{"compound": "SrF₂ (111) on top of AgAlSe₂ (101), fit 2", "method": "r²SCAN+rVV10 with HSE06 band edges", "valence band step from the substrate to the film [eV]": -4.43, "conduction band step from the substrate to the film [eV]": 2.33}
{"compound": "LiBr (100) on top of MgSe (100), fit 2", "method": "r²SCAN+rVV10 with HSE06 band edges", "valence band step from the substrate to the film [eV]": -1.65, "conduction band step from the substrate to the film [eV]": 1.94}
{"compound": "Li₂Se (111) on top of MgI₂ (0001)", "method": "r²SCAN+rVV10 with HSE06 band edges", "valence band step from the substrate to the film [eV]": 2.19, "conduction band step from the substrate to the film [eV]": 1.73}
{"compound": "LuPd (100) on NaF (100)", "method": "r²SCAN+rVV10", "remark": "this method failed a lab check: work of separation", "work per unit area to separate the interface into two free surfaces [J/m²]": 0.395}
{"compound": "F-43m AlSb(100) on F-43m YNiSb(100), fit 3", "method": "r²SCAN+rVV10", "work per unit area to separate the interface into two free surfaces [J/m²]": 1.92, "shortest interatomic distance across the interface [Å]": 2.59, "interface dipole barrier [eV]": 1.14}
{"compound": "Ca₃Ta₄O₁₂", "space_group": "R32", "method": "r²SCAN", "ΔHf [eV per atom]": -3.18}
{"compound": "ZnO (112̄0) on top of Ba₃V₂O₈ (0001)", "method": "r²SCAN+rVV10 with HSE06 band edges", "valence band step from the substrate to the film [eV]": 0.889, "conduction band step from the substrate to the film [eV]": -1.93}
{"compound": "Fd-3m LaNi2(100) on Fm-3m Ar(100)", "method": "r²SCAN+rVV10", "shortest interatomic distance across the interface [Å]": 3.49, "interface dipole barrier [eV]": 0.602}
{"compound": "SrCl₂ (111) on top of RuGa₂ (010)", "method": "r²SCAN+rVV10 with HSE06 band edges", "valence band step from the substrate to the film [eV]": -4.20, "conduction band step from the substrate to the film [eV]": 1.86}
{"compound": "ZrB₂ (101̄1) on AlN (101̄0), fit 3", "method": "r²SCAN+rVV10", "shortest interatomic distance across the interface [Å]": 1.46, "interface dipole barrier [eV]": 0.554}
{"compound": "Ti₂SnO", "space_group": "P6₃/mmc", "system": "partner: Al(111), face: (0 0 1)", "method": "r²SCAN+rVV10", "r2SCAN+rVV10 work of adhesion Wad with Al(111) [J/m²]": 3.43, "r2SCAN+rVV10 wetting ratio with Al(111)": 1.56}
{"compound": "Bi (0001)/CdF₂ (111)", "method": "r²SCAN+rVV10 with HSE06 band edges", "remark": "this method failed a lab check: a barrier's change between two metals on one substrate", "Ec − EF at the interface [eV]": 0.343, "EF − Ev at the interface [eV]": 4.88}
{"compound": "tetragonal ZrO₂ (101) on top of ZnGeN₂ (100), fit 2", "method": "r²SCAN+rVV10 with HSE06 band edges", "valence band step from the substrate to the film [eV]": -2.15, "conduction band step from the substrate to the film [eV]": 0.275}
{"compound": "1L-MoS₂/1L-WTeS", "method": "r²SCAN+rVV10", "adhesion energy [meV/Å²]": 17.8, "interlayer spacing [Å]": 3.37, "interfacial dipole step ΔV [eV]": 0.00268}
{"compound": "V₂AlC (0001)/InF₃ (0001)", "method": "r²SCAN+rVV10 with HSE06 band edges", "remark": "this method failed a lab check: a barrier's change between two metals on one substrate", "Ec − EF at the interface [eV]": 0.122, "EF − Ev at the interface [eV]": 6.32}
{"compound": "SiGe (110) covered by WSi₂", "method": "r²SCAN", "γ_int [J/m²]": 1.81}